Computed values

LiV₃O₆ (P1); PBEsol+U+V (each end's U and V by linear response); average potential vs. Li metal for complete Li removal, calculated with PBEsol+U+V 4.27 V